Calculations on the etch step (*Si)2(*SiCl)SiCl + MeOH(g) → (*Si)2(*SiCl)Si(OCH3) + HCl(g) (MeOH replacing Cl) on (2×1)-reconstructed Si(100) surface with each dimer atom capped by a single Cl (supercell cross-section 1.18 nm²) with HSE06-D3(BJ)//r²SCAN+rVV10 (remark: its k-points omit Γ, so the gap may be too wide) yield a lowest unoccupied level of the slab (after the step, with any gaseous product gone, relative to vacuum) of -4.29 eV.